Calculated properties

crystal, system, functional, remark, result
a-Al₂O₃ with an OH site density of 7.2 sites/nm², "reaction [C2H5O]* + MoO2Cl2 → Cl* + [C2H5O]MoO2Cl at a full inhibitor layer of ethanol (bound by EtOH + OH* → C2H5O* + H2O; 5.4 per nm²), supercell area of 1.11 nm²", optB88-vdW//r²SCAN+rVV10, not checked against measurements; an unconfirmed saddle; one patch of a glass that a learned potential made; the slab has a lower form, transition-state energy (relative to the separated reactants) -0.65 eV; activation barrier (from the adsorbed state) 0.26 eV
amorphous HfO2 with 6.7 OH per nm², "reaction [C4H10O3P]H* + Hf(NMe2)4 → [C4H10O3P]Hf(NMe2)3* + HNMe2 (Hf(NMe2)4 = tetrakis(dimethylamido)hafnium) at a full inhibitor layer of butylphosphonic acid (bound by BuPO3H2 + OH* → PC4H10O3* + H2O; 3.3 per nm²), 1.19 nm² cell", optB88-vdW//r²SCAN+rVV10, "not checked against measurements; from a constrained structure, not a true saddle; one patch of a glass that a learned potential made; the top may be a constrained point on the way into the layer", transition-state energy (relative to the separated reactants) -0.74 eV
amorphous SiO2 with 4.1 OH per nm², "reaction O-H* + SiH3(NiPr2) → O-SiH2(NiPr2)* + H2 (SiH3(NiPr2) = (diisopropylamino)silane), 1.45 nm² cell", HSE06-D3(BJ)//r²SCAN+rVV10, r2SCAN+rVV10 missed its lab check on barriers; one patch of a glass that a learned potential made; the slab has a lower form, transition-state energy (relative to the separated reactants) 0.48 eV
β-Si₃N₄(0001) surface terminated with 6.0 OH nm⁻² and 6.0 NH nm⁻², "reaction O-H* + Ru(EtCp)2 → O-Ru(EtCp)* + EtCpH (Ru(EtCp)2 = bis(ethylcyclopentadienyl)ruthenium) at a full inhibitor layer of (dimethylamino)trimethylsilane (bound by SiMe3(NMe2) + H* → SiC3H9* + C2H7N; 2.0 per nm²), less one molecule per cell,, supercell area of 1.50 nm²", optB88-vdW//r²SCAN+rVV10, "not checked against measurements; from a constrained structure, not a true saddle; the slab has a lower form", "transition-state energy (relative to the separated reactants) -0.15 eV; activation barrier (from the adsorbed state) 1.24 eV; shift of the transition-state energy by the inhibitor (inhibited less uninhibited surface, each at its best site) -0.67 eV"
clean tungsten (110) surface, "reaction Si(nBu)(OH)3 → C4H11O3Si* + H* (by C-H scission; Si(nBu)(OH)3 = butyltrihydroxysilane), supercell area of 1.13 nm²", rev-vdW-DF2//r²SCAN+rVV10, r2SCAN+rVV10 missed its lab check on barriers; crowded by its periodic images, transition-state energy (relative to the separated reactants) -1.00 eV
"hydrogenated amorphous silicon carbonitride (a-SiCN:H, 39 at.% H, Si₃₆N₂₂C₂₈H₅₄ cell)", "reaction Si-N + H2 → Si-H + H-N of one molecule with one Si-N bond, Si bonded to 2 N and 2 C is attacked and N bonded to 1 H and 2 Si leaves, its remaining bonds at 108° and 115° to the one 1.75 Å bond chosen for a low TS", PBE0-D3(BJ) on r²SCAN+rVV10 geometries, "barely checked against measurements; the glass is a bond-switching model; probably about 0.2 eV too low, to judge by coupled cluster on molecules; the highest of 2 saddles; the attacked bond doesn't fully break", transition-state energy (relative to the free gas and the empty glass) 1.51 eV; activation barrier (from the molecule's lowest state beside the bond) 1.64 eV
bare TiN(100) surface, "reaction Ru(PhEt)(Et-chd) → Ru(PhEt)* + Et-chd* (Ru(PhEt)(Et-chd) = (1-ethyl-1,4-cyclohexadiene)(ethylbenzene)ruthenium) at a full inhibitor layer of aniline (bound by aniline → C6H6N* + ½ H2; 4.5 per nm²), supercell area of 1.78 nm²", optB88-vdW//r²SCAN+rVV10, "not checked against measurements; a structure isn't fully relaxed; a surface atom is drawn up, over an unknown barrier; from a constrained structure, not a true saddle; its electronic state is in doubt", "transition-state energy (relative to the separated reactants) 5.29 eV; activation barrier (from the adsorbed state) 6.05 eV; shift of the transition-state energy by the inhibitor (inhibited less uninhibited surface, each at its best site) 5.31 eV"
"bare NiSi(010), in the setting Pnma, whose b is the shortest axis", "reaction [C4H9S]* + HfCl4 → Cl* + [C4H9S]HfCl3 at a full inhibitor layer of butanethiol (bound by BuSH → C4H9S* + H*; 4.4 per nm²), less one molecule per cell,, 1.13 nm² cell", optB88-vdW//r²SCAN+rVV10, "not checked against measurements; from a constrained structure, not a true saddle; the reference layer relaxed to a lower form; the slab has a lower form", transition-state energy (relative to the separated reactants) -0.78 eV; activation barrier (from the adsorbed state) 0.57 eV
bare Ru(0001), "reaction Ti(NMe2)4 → Ti(NMe2)3* + NMe2* (Ti(NMe2)4 = tetrakis(dimethylamido)titanium) at a full inhibitor layer of acetic acid (bound by AcOH → C2H3O2* + ½ H2; 7.6 per nm²), 1.57 nm² cell", optB88-vdW//r²SCAN+rVV10, "not checked against measurements; from a constrained structure, not a true saddle; its electronic state is in doubt; the inhibitors move aside, over an unknown barrier", "transition-state energy (relative to the separated reactants) 5.80 eV; activation barrier (from the adsorbed state) 6.55 eV; shift of the transition-state energy by the inhibitor (inhibited less uninhibited surface, each at its best site) 8.08 eV"
bare Cu(100), "reaction HfCl4 → HfCl3* + Cl* at a full inhibitor layer of aniline (bound by aniline → C6H6N* + ½ H2; 3.9 per nm²), less one molecule per cell,, 1.01 nm² cell", r²SCAN+rVV10, not checked against measurements, "transition-state energy (relative to the separated reactants) -1.11 eV; activation barrier (from the adsorbed state) 0.68 eV; shift of the transition-state energy by the inhibitor (inhibited less uninhibited surface, each at its best site) 0.25 eV; reaction energy (from the separated reactants to the adsorbed products) -1.23 eV"
"amorphous MoO₃, OH coverage 4.1 nm⁻² (native MoOx model)", "reaction O-[C3H9Si]* + Hf(NMe2)4 → O-Hf(NMe2)3* + [C3H9Si]NMe2 (Hf(NMe2)4 = tetrakis(dimethylamido)hafnium) at a full inhibitor layer of (dimethylamino)trimethylsilane (bound by SiMe3(NMe2) + H* → SiC3H9* + C2H7N; 2.7 per nm²), less one molecule per cell,, supercell area of 1.46 nm²", rev-vdW-DF2//r²SCAN+rVV10, "not checked against measurements; from a constrained structure, not a true saddle; its electronic state is in doubt; may be too low, as electrons probably enter the slab's coarsely sampled conduction band; one patch of a glass that a learned potential made", transition-state energy (relative to the separated reactants) 1.66 eV; activation barrier (from the adsorbed state) 2.82 eV
low-k organosilicate glass (SiCOH) with a 2:3 CH3:Si ratio (Si₂₇C₁₈O₄₅H₅₄ supercell), "reaction Si-CH3 + HCl → Si-Cl + CH4 of one molecule with one Si-CH3 bond, attack at the Si of one SiO3C1 unit, 1.83 Å bond picked for low saddle-point energy, leaving C attached to 3 H and 1 Si at 111°, 111° and 111° to this bond", rev-vdW-DF2 on r²SCAN+rVV10 geometries, "barely checked against measurements; the glass is a bond-switching model; probably about 0.2 eV too low, to judge by coupled cluster on molecules", transition-state energy (relative to the free gas and the empty glass) 1.40 eV; activation barrier (from the molecule's lowest state beside the bond) 1.54 eV
Si₂N₂O in non-crystalline form, "reaction Si-N + HF → Si-F + H-N of one molecule with one Si-N bond, one representative bond, length 1.75 Å, reacting Si center with 2 O and 2 N neighbors, departing N with 3 Si at 131° and 132° relative to the bond", rev-vdW-DF2 on r²SCAN+rVV10 geometries, "barely checked against measurements; a learned potential made the glass; probably about 0.2 eV too low, to judge by coupled cluster on molecules", transition-state energy (relative to the free gas and the empty glass) 1.25 eV; activation barrier (from the molecule's lowest state beside the bond) 1.51 eV
hydrogenated amorphous silicon carbonitride (SiCN:H) with 21% H (modelled as Si46N32C26H28), "reaction Si-C + NH3 → Si-NH2 + H-C of one molecule with one Si-C bond, at one 1.88 Å bond picked as typical, with the attacked Si bonded to 2 N and 2 C, and the leaving C to 1 H and 3 Si at angles of 109°, 114° and 116° to the bond", rev-vdW-DF2 on r²SCAN+rVV10 geometries, "barely checked against measurements; the glass is a bond-switching model; this glass's gap and easiest reactions may be those of defects; probably about 0.2 eV too low, to judge by coupled cluster on molecules", transition-state energy (relative to the free gas and the empty glass) 1.18 eV; activation barrier (from the molecule's lowest state beside the bond) 1.80 eV
"a-SiOC (9 at.% C, H-free, Si₄₂C₁₀O₆₄ supercell)", "reaction Si-C + H2O → Si-OH + H-C of one molecule with one Si-C bond, at a 1.87 Å scissile bond chosen as representative, where the attacked silicon has 2 O and 2 C ligands and the leaving carbon binds 4 Si, its other bonds at 101°, 105° and 127° to this one", r²SCAN+rVV10, "barely checked against measurements; the glass is a bond-switching model; probably about 0.2 eV too low, to judge by coupled cluster on molecules", transition-state energy (relative to the free gas and the empty glass) 2.26 eV; activation barrier (from the molecule's lowest state beside the bond) 2.26 eV
Zn₂SiO₄ in non-crystalline form, "reaction Si-O + HF → Si-F + H-O of one molecule with one Si-O bond, at one 1.6 Å bond of the attacked SiO4 unit, selected for low transition-state energy, the leaving O bridging 1 Si and 1 Zn at an angle of 109°", r²SCAN+rVV10, "barely checked against measurements; a learned potential made the glass; other bonds change too; probably about 0.2 eV too low, to judge by coupled cluster on molecules; the search is unsure in glasses with a metal; a higher saddle may lie on the way", transition-state energy (relative to the free gas and the empty glass) -0.63 eV
OH-covered wurtzite CoO(0001) (5.7 bridging OH/nm²) as a model for the native oxide on Co, "reaction MoOF4 → MoOF3* + F*, supercell area of 1.40 nm²", rev-vdW-DF2//r²SCAN+rVV10, r2SCAN+rVV10 missed its lab check on barriers; a higher saddle may lie on the way; other bonds change too; this method nearly closes the oxide's gap, transition-state energy (relative to the separated reactants) -1.90 eV
"amorphous SiOCN (hydrogen content 11 at.%, cell composition Si₄₀O₄₀N₁₈C₁₀H₁₄)", "reaction Si-N + H2O → Si-OH + H-N of one molecule with one Si-N bond, one representative bond, length 1.76 Å, reacting Si center with 2 O and 2 N neighbors, departing N with 3 Si at 119° and 124° relative to the bond", rev-vdW-DF2 on r²SCAN+rVV10 geometries, "barely checked against measurements; the glass is a bond-switching model; probably about 0.2 eV too low, to judge by coupled cluster on molecules; includes a lasting rearrangement of the glass", transition-state energy (relative to the free gas and the empty glass) 1.41 eV
amorphous Na2Si2O5, "reaction Si-O + H2O → Si-OH + H-O of one molecule with one Si-O bond, lowest found in a search over such bonds", rev-vdW-DF2 on r²SCAN+rVV10 geometries, "barely checked against measurements; a learned potential made the glass; probably about 0.2 eV too low, to judge by coupled cluster on molecules; the search is unsure in glasses with a metal; the attacked bond doesn't fully break", transition-state energy (relative to the free gas and the empty glass) 0.13 eV